Computed values

freestanding ZrO2 membrane with (110) faces and 8 cation layers, derived from the monoclinic P21/c polymorph, with 3 adsorbed H2O per face in a 39 Å² surface unit cell
functional: r²SCAN+rVV10
remark: the same calculation in HSE06 missed its lab check; sensitive to the arrangement of H; the k-mesh can miss a band edge
ionisation energy (from the bulk band edge, mean of both faces): 6.24 eV

free-standing (011) slab of polar orthorhombic (Pca21) HfO2 with 8 cation layers, c-axis polarization, 1 HF added to each side of the slab, in-plane cell area 37 Å²
functional: one-shot HSE06 on r²SCAN+rVV10 orbitals and geometries
remark: this method missed its lab check; it may have no barrier to the lower form; sensitive to the arrangement of H; only metastable; the k-mesh can miss a band edge
ionisation energy (from the bulk band edge, polarization's positive face): 7.75 eV
ionisation energy (from the bulk band edge, polarization's negative face): 10.01 eV

freestanding Hf0.5Zr0.5O2 membrane with (110) faces and 8 cation layers, derived from the monoclinic P21/c polymorph, alternating Hf and Zr planes, -3% biaxial strain, clean surfaces
functional: r²SCAN+rVV10
remark: not checked against measurements; the k-mesh can miss a band edge
ionisation energy (face with the higher vacuum level): 5.85 eV
ionisation energy (face with the lower vacuum level): 5.79 eV
electron affinity (face with the higher vacuum level): 1.84 eV
electron affinity (face with the lower vacuum level): 1.78 eV
calculated band gap (counting any surface states): 4.0 eV